compound  system  method  remark  initial-state Ga 1s binding-energy shift (relative to its element's mean in the defect-free film) [eV]  initial-state Ga 1s binding-energy shift (relative to the same atom without the defect) [eV]
amorphous gallium-zinc oxide (2:1 Ga:Zn)  Ga atom (bonded to 4 O; 2.43 Å from the defect) at interstitial H (charge -1; as a hydroxyl; nearest metals Ga at 2.4 Å, Zn at 2.5 Å, Zn at 2.6 Å, Zn at 2.6 Å and Ga at 2.7 Å)  r2SCAN  not checked against measurements; a learned potential made the glass; metals trap two of the electrons; includes a lasting rearrangement of the glass; without the cell's charged background, about 0.2 eV higher per unit of positive charge; with the core hole its sign may differ  0.37  0.42